{"formula": "OH-terminated α-cristobalite SiO2(101) with 4.9 single Si-OH groups per nm²", "case": "band of the Si-O stretch of OH bonded to Si (2 modes per cell) at the reacting site after the step O-MoCl4* + H2O → O-MoCl3(OH)* + HCl (earlier: MoCl5 binds at O-H and loses Cl as HCl), 1.6 nm² cell", "xc": "PBEsol", "remark": "such values missed their lab check in r2SCAN+rVV10; the product may have lower forms", "harmonic wavenumber (intensity-weighted mean) [cm-1]": 905}
{"formula": "reaction Hf(Cp)* → Hf* + (Cp)* on Si-terminated HfSi(210) (axes b < c < a)", "xc": "RPBE//rev-vdW-DF2", "remark": "this method puts whole depositions too far uphill", "reaction energy (each species adsorbed separately) [eV]": 1.68}
{"formula": "monoclinic HfO2", "case": "Lu–Cu defect pair (Lu_Hf–Cu_i), charge +1, spin 1/2, about C1 symmetry, nucleus: Cu with 4 O at 1.90 to 1.92 Å and 2 Hf at 2.55 Å, part of the defect and with the most spin", "xc": "r2SCAN on HSE06 geometries", "remark": "transition-metal guests' couplings missed their lab check; much of the isotropic part may be the PAW potential's error; the orbital term is left out, and may be large", "isotropic ⁶³Cu hyperfine coupling a [MHz]": -355}
{"formula": "SiHN(CH3)2* dissociation into N(CH3)2* + SiH* on ScSi(010) with a mixed Sc/Si termination (c < a < b)", "xc": "harmonic transition-state theory on RPBE//rev-vdW-DF2", "log10 of the forward rate constant in s⁻¹ (200 °C)": 11.3, "log10 of the forward rate constant in s⁻¹ (300 °C)": 11.7, "log10 of the forward rate constant in s⁻¹ (400 °C)": 12.0, "log10 of the backward rate constant in s⁻¹ (300 °C, per site at unit coverages)": 5.4}
{"formula": "w-AlN", "case": "Hf–Y defect pair (Hf_Al–Y_Al), charge +1", "xc": "r2SCAN", "Bader charge of N (one atom 1.3 Å from the defect's centre) [e]": -2.05, "Bader charge of N (one atom 2.0 Å from the defect's centre) [e]": -2.20, "Bader charge of N (mean over 2 atoms 2.7 Å from the defect's centre) [e]": -2.27, "Bader charge of Al (one atom 2.8 Å from the defect's centre) [e]": 2.40, "Bader charge of N (mean over 2 atoms 3.1 Å from the defect's centre) [e]": -2.18, "Bader charge of N (one atom 3.3 Å from the defect's centre) [e]": -2.40}
{"formula": "reaction [TaO(OH)3(H2O)2] + C6H13NO4 ⇌ [Ta(C6H10NO4)(OH)2(H2O)] + 3 H2O in aqueous solution", "case": "ligand, in any protonation state: bicinate", "xc": "LC-ωPBE-D3(BJ)/SMD//B3LYP-D4 with no outer waters", "remark": "not checked against measurements, and ωB97M-V/SMD's mean absolute error on binding constants is 9.3 log units", "log10 of the equilibrium constant at 25 °C": 12.5}
{"formula": "InGaZnO4", "sg": "P2/m, no. 10", "case": "Hf–vacancy defect pair (Hf_In–V_Ga), with its cations ordered, on the In site with 6 O neighbours at a mean 2.19 Å, net spin 2 μB at charge 0 and 1 μB at charge -1", "xc": "HSE06", "remark": "one charge is never the lowest (negative U); such values missed their lab check", "relaxation energy (charge 0, from the geometry of charge -1) [eV]": 0.84, "Huang Rhys factor (charge 0, from the geometry of charge -1)": 28, "effective phonon energy (charge 0, along the 0/-1 configuration coordinate) [meV]": 24, "relaxation energy (charge -1, from the geometry of charge 0) [eV]": 1.18, "Huang Rhys factor (charge -1, from the geometry of charge 0)": 35, "effective phonon energy (charge -1, along the 0/-1 configuration coordinate) [meV]": 29}
{"formula": "bare monoclinic-phase ZrO2 (-111) substrate", "case": "surface Zr atom (bonded to 6 O, and to O of the adsorbate; 1.1 Å below the adsorbate-free surface's top heavy atom) beside intact adsorbed SiMe3(OMe), coverage 0.75 per nm²", "xc": "HSE06 ΔSCF on r2SCAN+rVV10 geometries", "remark": "its lab check passed, but had no case like this; at best metastable, as a reacted form is lower; less sure for a transition metal in a compound", "core-level Zr 3d5/2 binding-energy shift (relative to the substrate's own line) [eV]": 0.31}
{"formula": "reaction [Pd(C2O4)(H2O)2](aq) ⇌ [Pd(C2O4)(OH)(H2O)]⁻(aq) + H⁺(aq)", "case": "ligand, in any protonation state: oxalate", "xc": "PBE0-D3(BJ)/SMD//B3LYP-D4 with 12 explicit outer waters", "remark": "the same calculation in ωB97M-V/SMD missed its lab check; the method's mean absolute error on like measurements is 2.2 log units", "pKa at 25 °C": 6.8}
{"formula": "amorphous InGaZnO_x (In/Ga/Zn molar ratio 2/3/1)", "case": "In atom (bonded to 6 O at 2.05 to 2.37 Å), defect-free, quenched sample 6", "xc": "LAK on r2SCAN geometries", "remark": "such values missed their lab check, which had only other elements; a learned potential made the glass", "quadrupole coupling C_Q of ¹¹⁵In [MHz]": -294}
{"formula": "H/Ge(110) at a coverage of one H on every top-layer Ge atom", "case": "etch step (*Ge)GeF3 → *GeF + GeF2(g) (GeF2 leaving; once the site has reacted with 2 HF), 1.36 nm² cell", "xc": "HSE06-D3(BJ)//r2SCAN+rVV10", "remark": "r2SCAN+rVV10 missed its lab check on barriers", "activation barrier [eV]": 0.82}
{"formula": "bulk solid SnF4", "sg": "I4/mmm", "case": "etch reaction SnF4(s) + 3 CH3OH(g) → SnF(OCH3)3(g) + 3 HF(g)", "xc": "RPBE//r2SCAN+rVV10", "remark": "only r2SCAN+rVV10 has a lab check's verdict", "overall reaction energy per atom removed [eV]": 1.28}
{"formula": "rocksalt MgO", "case": "Li–N defect pair (Li_Mg–N_O), charge 0, spin 1, about C2v symmetry, nucleus: O with 5 Mg at 2.06 to 2.09 Å and 1 Li at 2.16 Å, 2.98 Å from the atom with the most spin, mean of 4 alike", "xc": "HSE06", "principal ¹⁷O hyperfine value (smallest in size) [MHz]": 0.13, "principal ¹⁷O hyperfine value (middle in size) [MHz]": 0.17, "principal ¹⁷O hyperfine value (largest in size) [MHz]": -8.62, "core-polarization part of the isotropic ¹⁷O hyperfine coupling [MHz]": 2.21}
{"formula": "Ho-doped monoclinic HfO2 (P21/c) with Ho on 6.25% of cation sites and charge-compensating vacancies on 1.56% of O sites", "case": "stress-free, one quasi-random Hf30Ho2O63 cell", "xc": "r2SCAN+rVV10", "monoclinic angle [degrees]": 99.3, "volume per cation site [Å³]": 34.74}
{"formula": "intermediate in the aqueous cleavage of the Si-Si bond of SiF3-SiH2F (a cluster model of silicon) by HF", "case": "3 further explicit waters, etchant at 1 mol/L, associative path; at this point: adduct", "xc": "ωB97M-V/SMD//B3LYP-D4", "Si-Si Wiberg bond order (bond to the leaving group)": 0.83, "intrinsic atomic orbital charge on the central Si [e]": 1.64, "intrinsic atomic orbital charge on the leaving Si [e]": 0.76, "Si-O Wiberg bond order (new bond)": 0.34}
{"formula": "gaseous SnFI", "case": "name: fluoroiodotin", "xc": "binary-encounter-Bethe (BEB) theory on G0W0 levels//ωB97X-D3(BJ)", "remark": "not checked against measurements", "total electron-impact ionization cross section at 10 eV [Å²]": 0.0509, "total electron-impact ionization cross section at 12 eV [Å²]": 1.19, "total electron-impact ionization cross section at 15 eV [Å²]": 2.95, "total electron-impact ionization cross section at 20 eV [Å²]": 5.51, "total electron-impact ionization cross section at 30 eV [Å²]": 8.54, "total electron-impact ionization cross section at 50 eV [Å²]": 10.4}
{"formula": "wurtzite AlN alloyed with Sr and Hf at 25% and 25% of the cation sites, respectively", "case": "stress-free, one quasi-random Al24Sr12Hf12N48 cell, lowest unconstrained path found for polarization reversal in 48 formula units", "xc": "r2SCAN", "remark": "not checked against measurements; the path passes a structure below both polar states", "switching barrier [meV per formula unit]": 15.3}
{"formula": "the reaction AlH3F* + ZrF3* → ZrHF3* + AlH2F* on Al-terminated D023-ZrAl3(110)", "xc": "optB88-vdW//rev-vdW-DF2", "remark": "the same calculation in rev-vdW-DF2 missed its lab check", "activation barrier from the separately adsorbed reactants [eV]": 0.34}
{"formula": "Mo(PhEt)2 adsorbed on Mo(110) precovered with 9.1 H per nm²", "case": "1.75 nm² cell, PhEt: ethylbenzene", "xc": "rev-vdW-DF2", "remark": "this method missed its lab check on clean surfaces", "change in adsorption energy from the clean surface (positive if weaker) [eV]": 0.25}
{"formula": "Hf in place of one Si atom 0.5 Å below the Si/Ti-terminated C54-TiSi2(131) surface", "case": "axes a < b < c, Hf relaxes off the site", "xc": "BEEF-vdW on rescaled rev-vdW-DF2 geometries", "remark": "the same calculation in rev-vdW-DF2 missed its lab check on pure metals", "substitution energy (Hf taken from solid Hf, Si returned to solid Si) [eV]": 0.07, "segregation energy (from the like site 4.6 Å deep, negative if this site is favored) [eV]": -1.21}
{"formula": "amorphous oxide of In and Zn in the atomic ratio 1:5", "case": "Zn atom (with a share of the trapped electrons; neighbours O at 1.96 and 2.02 Å; H at 1.76 Å; nearest metal Zn at 2.51 Å; 1.71 Å from the defect) at an O vacancy with one H 2.7 Å away (charge -1; as H on metal; the missing O was bonded to 4 Zn; the metals nearest to the vacant site are Zn at 1.6 Å, Zn at 1.7 Å, Zn at 1.7 Å, Zn at 2.8 Å and Zn at 3.1 Å)", "xc": "r2SCAN ΔSCF", "remark": "not checked against measurements; a learned potential made the glass; metals trap two of the electrons, and in HSE06 such forms are almost never as stable as charge +1; without the cell's charged background, about 0.2 eV higher per unit of positive charge", "core-level Zn 2p binding-energy shift (relative to its element's mean in the defect-free film) [eV]": 0.43}
{"formula": "clean (0001) surface of the β polymorph of Si3N4", "case": "band of the antisymmetric N-C stretch of CH3 bonded to N (mixed with the rock of CH3 bonded to N; one mode per cell) at the reacting site after the step SiMe3(NMe2) → SiMe3* + NMe2*, 1.5 nm² cell", "xc": "r2SCAN+rVV10", "remark": "the product may have lower forms", "mean length of the stretching bonds [Å]": 1.453, "Cartesian force constant between the bond's two atoms (along the bond) [eV/Å²]": 20.3, "share of the named motion in the band [%]": 62}
{"formula": "silicon (100) surface in the 2×1 reconstruction with one hydrogen atom bonded to each dimer atom", "case": "Ni atom (in C8H18N2Ni; bonded to H and 2 N, and to 2 Si of the surface) of the adsorbed product of the step Si-H* + Ni(iPr-amd)2 → Si-Ni(iPr-amd)* + HiPr-amd (iPr-amd = N,N'-diisopropylacetamidinato), coverage 0.85 per nm²", "xc": "HSE06 ΔSCF on r2SCAN+rVV10 geometries", "remark": "its lab check passed, but had no case like this; its calibration, in a metal, may not carry over; the product may have lower forms; less sure for a transition metal in a compound", "core-level Ni 2p3/2 binding energy (from the vacuum level of the adsorbate-free surface, calibrated to one measured line) [eV]": 858.30}
{"formula": "cubic rocksalt (B1) GaN with zinc and germanium substituting 4.17% and 4.17% of the cations, respectively", "case": "stress-free, one quasi-random Ga44Zn2Ge2N48 cell", "xc": "r2SCAN+rVV10", "remark": "this method missed its lab check", "energy relative to the wurtzite phase [meV per formula unit]": 874.8}